{"formula": "Fe2Pt3Ni2", "sg": "Cm", "case": "-3% biaxial strain in the (010) plane", "xc": "PET-OMat-S (machine-learned potential)", "mean atomic volume [Å3/atom]": 12.6}
{"formula": "MnNiSi", "sg": "P63/mmc", "case": "at 3 GPa", "xc": "DFT-LDA", "mean atomic volume [Å3/atom]": 10.5}